At the r²SCAN+rVV10 level, the reaction O-H* + MoO2Cl2 → O-MoO2Cl* + HCl at a full inhibitor layer of trimethoxy(propyl)silane (bound by Si(nPr)(OMe)3 + H* → SiC5H13O2* + CH4O; 2.8 per nm²), less one molecule per cell, on amorphous SiO2 with 4.1 OH/nm² (1.45 nm² supercell) (remark: one patch of a glass that a learned potential made; the slab has a lower form) shows a partial charge of the reacting O atom at the transition state from Bader analysis of -1.43 e, a partial charge of the reacting H atom at the transition state from Bader analysis of 0.53 e, a partial charge of the reacting Mo atom at the transition state from Bader analysis of 2.57 e and a partial charge of the reacting Cl atom at the transition state from Bader analysis of -0.57 e.